{"formula": "the aqueous reaction H2O2 + Al(NH2)2(NH3)(NHAl(NH2)2(NH3)) → Al(NH2)2(NH3)(OOH) + Al(NH2)3(NH3)", "case": "undissociated molecules at 1 mol/L in pure water, no explicit solvent", "xc": "r2SCAN-D4/SMD//B3LYP-D4", "remark": "checked against only a few measurements", "ΔG_rxn at 25 °C [kJ mol⁻¹]": -45.3}
{"formula": "conversion of Al(OH)₂(OAlCl₂(H₂O))(H₂O) into AlCl₂(OOH)(H₂O) and Al(OH)₃(H₂O) by reaction with H₂O₂ in water", "case": "undissociated molecules at 1 mol/L in pure water, no explicit solvent", "xc": "LC-ωPBE-D3(BJ)/SMD//B3LYP-D4", "remark": "checked against only a few measurements", "ΔG_rxn at 25 °C [kJ mol⁻¹]": 63.2}
{"formula": "aqueous reaction Si(OH)2(OSiH3)(C(CH3)3) + H3PO4 → Si(OH)2(C(CH3)3)(OP(O)(OH)2) + SiH3(OH)", "case": "undissociated molecules at 1 mol/L in pure water, no explicit solvent", "xc": "r2SCAN-D4/SMD//B3LYP-D4", "remark": "checked against only a few measurements", "ΔG_rxn at 25 °C [kJ mol⁻¹]": 7.9}
{"formula": "aqueous reaction HF + H16GeO2Si9 (SMILES O[Si]1(O)[SiH]2[SiH2][SiH]3[SiH2][SiH]([SiH2]2)[SiH2][GeH]1[SiH2]3) → H17FGeO2Si9 (SMILES O[Si](O)(F)[SiH]1[SiH2][SiH]2[SiH2][GeH2][SiH2][SiH]([SiH2]2)[SiH2]1)", "case": "undissociated molecules at 1 mol/L in pure water, no explicit solvent", "xc": "LC-ωPBE-D3(BJ)/SMD//B3LYP-D4", "remark": "checked against only a few measurements; the continuum hydrates HF too weakly", "ΔG_rxn at 25 °C [kJ mol⁻¹]": -82.4}
{"formula": "reaction SiF₃(Ge(GeH₃)₃) + H₂O = SiF₃(OH) + GeH(GeH₃)₃ (aqueous, as written)", "case": "undissociated molecules at 1 mol/L in pure water, no explicit solvent", "xc": "LC-ωPBE-D3(BJ)/SMD//B3LYP-D4", "remark": "checked against only a few measurements", "ΔG_rxn at 25 °C [kJ mol⁻¹]": -77.8}
{"formula": "reaction SiF₃(Si(GeH₃)₂(SiH₃)) + H₂O = SiF₃(OH) + SiH(GeH₃)₂(SiH₃) (aqueous, as written)", "case": "undissociated molecules at 1 mol/L in pure water, no explicit solvent", "xc": "DLPNO-CCSD(T)/CBS//B3LYP-D4 plus ωB97M-V/SMD solvation", "remark": "checked against only a few measurements", "ΔG_rxn at 25 °C [kJ mol⁻¹]": -105.5}
{"formula": "aqueous-phase reaction between Br₂ and Al(OH)₂(PH₂)(H₂O) forming PH₂Br and AlBr(OH)₂(H₂O)", "case": "undissociated molecules at 1 mol/L in pure water, no explicit solvent", "xc": "ωB97M-V/SMD//B3LYP-D4", "remark": "checked against only a few measurements", "ΔG_rxn at 25 °C [kJ mol⁻¹]": -247.2, "E_el(products) − E_el(reactants) [kJ mol⁻¹]": -246.8}
{"formula": "aqueous-phase reaction between HOCl and SiH₂(OH)(SiH₃) forming HCl and SiH₂(OH)(OSiH₃)", "case": "undissociated molecules at 1 mol/L in pure water, no explicit solvent", "xc": "DLPNO-CCSD(T)/CBS//B3LYP-D4 plus ωB97M-V/SMD solvation", "remark": "checked against only a few measurements", "ΔG_rxn at 25 °C [kJ mol⁻¹]": -456.2}
{"formula": "aqueous-phase reaction between S(O)₂(OH)(OOH) and SiH₂(OH)(SbH₂) forming H₂SO₄ and SiH₂(OH)(OSbH₂)", "case": "undissociated molecules at 1 mol/L in pure water, no explicit solvent", "xc": "LC-ωPBE-D3(BJ)/SMD//B3LYP-D4", "remark": "checked against only a few measurements", "ΔG_rxn at 25 °C [kJ mol⁻¹]": -442.8}
{"formula": "aqueous-phase reaction between CH₃C(O)OOH and Si(OH)(GeH₃)₂(SiH₃) forming CH₃COOH and Si(OH)(GeH₃)(SiH₃)(OGeH₃)", "case": "undissociated molecules at 1 mol/L in pure water, no explicit solvent", "xc": "r2SCAN-D4/SMD//B3LYP-D4", "remark": "checked against only a few measurements", "ΔG_rxn at 25 °C [kJ mol⁻¹]": -427.6}
{"formula": "aqueous-phase reaction between S(O)₂(OH)(OOH) and SiH(OH)₂(SiH₃) forming H₂SO₄ and Si(OH)₃(SiH₃)", "case": "undissociated molecules at 1 mol/L in pure water, no explicit solvent", "xc": "PBE0-D3(BJ)/SMD//B3LYP-D4", "remark": "checked against only a few measurements", "ΔG_rxn at 25 °C [kJ mol⁻¹]": -464.7}
{"formula": "the aqueous reaction Si(CH3)3(NHSiF3) + H3PO4 → Si(CH3)3(NH2) + SiF3(OP(O)(OH)2)", "case": "undissociated molecules at 1 mol/L in pure water, no explicit solvent", "xc": "PBE0-D3(BJ)/SMD//B3LYP-D4", "remark": "checked against only a few measurements", "ΔG_rxn at 25 °C [kJ mol⁻¹]": 7.9}
{"formula": "aqueous-phase reaction between NH₂OH and GeH₄ forming GeH₃(ONH₂) and H₂", "case": "undissociated molecules at 1 mol/L in pure water, no explicit solvent", "xc": "ωB97M-V/SMD//B3LYP-D4", "remark": "checked against only a few measurements", "ΔG_rxn at 25 °C [kJ mol⁻¹]": 9.2, "E_el(products) − E_el(reactants) [kJ mol⁻¹]": 12.0}
{"formula": "aqueous-phase reaction between CH₃C(O)OOH and SiF₃(CH₂SiH₃) forming CH₃COOH and SiF₃(OCH₂SiH₃)", "case": "undissociated molecules at 1 mol/L in pure water, no explicit solvent", "xc": "PBE0-D3(BJ)/SMD//B3LYP-D4", "remark": "checked against only a few measurements", "ΔG_rxn at 25 °C [kJ mol⁻¹]": -283.9}
{"formula": "conversion of Al(OH)₂(NHAlCl₂(H₂O))(H₂O) into Al(OH)₂(NH₂)(H₂O) and AlFCl₂(H₂O) by reaction with HF in water", "case": "undissociated molecules at 1 mol/L in pure water, no explicit solvent", "xc": "ωB97M-V/SMD//B3LYP-D4", "remark": "checked against only a few measurements; the continuum hydrates HF too weakly", "ΔG_rxn at 25 °C [kJ mol⁻¹]": -78.8, "E_el(products) − E_el(reactants) [kJ mol⁻¹]": -64.0}
{"formula": "the aqueous reaction Si(OH)3(OC(O)(CH3)) + H3PO4 → CH3COOH + Si(OH)3(OP(O)(OH)2)", "case": "undissociated molecules at 1 mol/L in pure water, no explicit solvent", "xc": "ωB97M-V/SMD//B3LYP-D4", "remark": "checked against only a few measurements", "ΔG_rxn at 25 °C [kJ mol⁻¹]": -15.9, "E_el(products) − E_el(reactants) [kJ mol⁻¹]": -21.4}
{"formula": "conversion of Al(OH)₂(NHAlCl₂(H₂O))(H₂O) into Al(OH)₂(NH₂)(H₂O) and AlCl₂(OH)(H₂O) by reaction with H₂O in water", "case": "undissociated molecules at 1 mol/L in pure water, no explicit solvent", "xc": "DLPNO-CCSD(T)/CBS//B3LYP-D4 plus ωB97M-V/SMD solvation", "remark": "checked against only a few measurements", "ΔG_rxn at 25 °C [kJ mol⁻¹]": -30.3}
{"formula": "solution-phase reaction SiF₃(N(SiH₃)₂) + CH₃COOH = SiF₃(OC(O)(CH₃)) + SiH₃(NHSiH₃) (as written, in water)", "case": "undissociated molecules at 1 mol/L in pure water, no explicit solvent", "xc": "LC-ωPBE-D3(BJ)/SMD//B3LYP-D4", "remark": "checked against only a few measurements", "ΔG_rxn at 25 °C [kJ mol⁻¹]": 8.2}
{"formula": "aqueous-phase reaction between HF and SiH₂(OH)₂ forming SiHF(OH)₂ and H₂", "case": "undissociated molecules at 1 mol/L in pure water, no explicit solvent", "xc": "DLPNO-CCSD(T)/CBS//B3LYP-D4 plus ωB97M-V/SMD solvation", "remark": "checked against only a few measurements; the continuum hydrates HF too weakly", "ΔG_rxn at 25 °C [kJ mol⁻¹]": -126.8}
{"formula": "the aqueous reaction HCl + Ge(OH)(SiH3)3 → H2O + GeCl(SiH3)3", "case": "undissociated molecules at 1 mol/L in pure water, no explicit solvent", "xc": "ωB97M-V/C-PCM//B3LYP-D4", "remark": "checked against only a few measurements", "ΔG_rxn at 25 °C [kJ mol⁻¹]": -59.2}
{"formula": "the aqueous reaction CH3C(O)OOH + Si(OH)3(SiH(SiH3)2) → CH3COOH + Si(OH)3(OSiH(SiH3)2)", "case": "undissociated molecules at 1 mol/L in pure water, no explicit solvent", "xc": "ωB97M-V/C-PCM//B3LYP-D4", "remark": "checked against only a few measurements", "ΔG_rxn at 25 °C [kJ mol⁻¹]": -522.8}
{"formula": "aqueous-phase reaction between HOCl and GeH(GeH₃)₃ forming HCl and GeH(GeH₃)₂(OGeH₃)", "case": "undissociated molecules at 1 mol/L in pure water, no explicit solvent", "xc": "PBE0-D3(BJ)/SMD//B3LYP-D4", "remark": "checked against only a few measurements", "ΔG_rxn at 25 °C [kJ mol⁻¹]": -235.7}
{"formula": "the aqueous reaction H2O + Ti(OH)3(NHTiF3) → Ti(OH)3(NH2) + TiF3(OH)", "case": "undissociated molecules at 1 mol/L in pure water, no explicit solvent", "xc": "r2SCAN-D4/SMD//B3LYP-D4", "remark": "checked against only a few measurements", "ΔG_rxn at 25 °C [kJ mol⁻¹]": -84.1}
{"formula": "aqueous reaction H3PO4 + Zn(OH)(SH)(H2O)2 → Zn(OH)(OP(O)(OH)2)(H2O)2 + H2S", "case": "undissociated molecules at 1 mol/L in pure water, no explicit solvent", "xc": "ωB97M-V/C-PCM//B3LYP-D4", "remark": "checked against only a few measurements", "ΔG_rxn at 25 °C [kJ mol⁻¹]": -4.9}